DFT (PBEsol) gives AgAu2Pb [Cmc2_1] a B_0 of 89 GPa.

PET-OMat-S (machine-learned potential) gives Ru3Ag2Co7 [P3m1] a B_0 of 165 GPa.

PET-MAD-S 1.6 (machine-learned potential) predicts that LuGe3 [Cmcm] has a B_0 of 79 GPa.

PET-OMat-S (machine-learned potential) gives Ca8InN4 [R-3m] a B_0 of 26 GPa.

DFT (r2SCAN) gives Ga3Al2As2Sb3 [I-4m2] a B_0 of 61 GPa.

DFT (r2SCAN) predicts that CaNiO [P4_2/mmc] (fixed CaNiN cell) has a B_0 of 107 GPa.

MACE-MPA-0 (machine-learned potential) gives PbCu2O3 [Cmmm] a B_0 of 81 GPa.

PET-MAD-S 1.6 (machine-learned potential) predicts that Mg4Pd2GaAl [P-62m] has a B_0 of 80 GPa.

hybrid DFT (HSE06) gives CTi2 [P-3m1] a B_0 of 154 GPa.

DFT (PBEsol) gives TaAgGa2 [P4/mmm] (fixed TaCuGa2 cell) a B_0 of 228 GPa.

PET-OMAD-S (machine-learned potential) gives Al3In3P2N3Sb [Pmm2] a B_0 of 96 GPa.

DFT (PBEsol) gives TiTcPdAl [F-43m] a B_0 of 202 GPa.

WC predicts that Sr2CuSb [Fm-3m] (fixed Sr2AuSb cell) has a B_0 of 36 GPa.

DFT (PBEsol) gives Ag3In2 [P-3m1] a B_0 of 81 GPa.

DFT (PBEsol) gives TaNbNiAl [F-43m] (fixed TaMoNiAl cell) a B_0 of 203 GPa.

DFT (PBEsol) predicts that TiPdGe [P-6m2] has a B_0 of 165 GPa.